Simulation summary

We ran PET-OMAD-S+D3(BJ) (machine-learned potential) on AlAg2InO4 (#164) (remark: without LO-TO splitting) and found that its highest phonon wavenumber at q = 0 (without LO–TO splitting) is 694 cm⁻¹.

When PbB2SnO6 (#148) is calculated with DFT (LDA), the theoretical minimum vertical band gap is 3.892 eV.

We ran DFT (PBEsol) on SnSiGe2 (#6) (uniaxially strained by +2% along [010]) and found that its wavenumber of the lowest-lying optical phonon at the Brillouin zone centre (negative if imaginary) is 43.73 cm⁻¹.

When ZrW2N3 (R32) (on the lattice of TiW2N3) is calculated with optB88-vdW, the D(E) averaged from about 0.4 eV below to about 0.4 eV above EF is 0.322 states/eV per atom.

We ran DFT (LDA) on LiAuSn (#194) and found that its ΔEf is -0.50 eV/atom.

We ran r2SCAN+rVV10 on TiSnO (#156) and found that its volume per atom is 18.5 Å3/atom.

When Zr3Cu2AuGa3Sn3 (#2) is calculated with optB88-vdW, the theoretical electronic band gap is 0.00 eV.

We ran PET-OMat-S (machine-learned potential) on TiIr7 (#225) (-1% biaxial strain parallel to (001)) and found that its wavenumber of the lowest-lying optical phonon at the Brillouin zone centre (negative if imaginary) is 95.44 cm⁻¹.

We ran DFT (PBEsol) on LaZrSi (#129) (remark: without LO-TO splitting) and found that its highest phonon wavenumber at q = 0 (without LO–TO splitting) is 269 cm⁻¹.

We ran DFT (r2SCAN) on Y2IrSi (#38) (uniaxially strained by -2% along [001]) and found that its distance from iridium to the furthest atom in its first coordination sphere is 2.465 Å and its average Poisson strain is 0.786 %.

When Ti2MoNi (#225) (using the Ti2MoAl cell parameters) is calculated with DFT (PBEsol), the D(E) averaged from about 0.2 eV below to about 0.2 eV above EF is 0.591 states/eV per atom, the average electron speed at the Fermi level is 3.117 10⁵ m/s and the largest atomic spin magnetic moment is 0.000 μ_B.

When TiZrAg (#107) is calculated with r2SCAN+SOC, the D(E) averaged from about 0.2 eV below to about 0.2 eV above EF is 0.601 states/eV per atom and the average electron speed at the Fermi level is 3.528 10⁵ m/s.

We ran MACE-MPA-0+D3(BJ) (machine-learned potential) on Cd3In2GaP3Se3 (#8) (3 GPa) and found that its wavenumber of the lowest-lying optical phonon at the Brillouin zone centre (negative if imaginary) is 39.00 cm⁻¹.

We ran DFT (r2SCAN) on YGaO2S (#99) and found that its me* is 0.27 m_0.

When Ti2Al (#194) is calculated with RPA@r2SCAN, the ΔEf is -0.31 eV/atom.

When Ca2P (Pnnm) is calculated with WC, the ΔEf is -0.90 eV/atom.

When CsRb2MgBr5 (Immm) is calculated with DFT (r2SCAN), the distance from cesium to the furthest atom in its first coordination sphere is 3.970 Å.

We ran DFT (r2SCAN) on SrVNO2 (#46) and found that its volume per atom is 12.0 Å3/atom.

When half-Heusler TiPtGe (F-43m) (+1% uniaxial strain along [001]) is calculated with DFT (LDA), the E_strain is 0.611 meV atom⁻¹ and the uniaxial stress σ (positive in tension) is 1.159 GPa.

When BiSeO (#139) (uniaxially strained by +1% along [001]) is calculated with DFT (PBEsol), the E_strain is 0.533 meV atom⁻¹ and the uniaxial stress σ (positive in tension) is 0.959 GPa.

When CaCd3F4Cl4 (#6) is calculated with LC-ωPBE (remark: doubtful: it includes the strain energy of another functional's geometry), the mixing energy relative to CdFCl and CaFCl in the R-3m structure is -3.122 meV atom⁻¹.

We ran DFT (r2SCAN) on Ta3NbAs4 (#5) and found that its volume per atom is 17.4 Å3/atom.

We ran DFT (LDA) on VGa3 (#139) and found that its D(E) averaged from about 0.2 eV below to about 0.2 eV above EF is 0.266 states/eV per atom and its average electron speed at the Fermi level is 2.224 10⁵ m/s.

When rhombohedral Ni3C (uniaxially strained by +1% along [11-20]) is calculated with DFT (PBEsol), the volume per atom is 9.5 Å3/atom.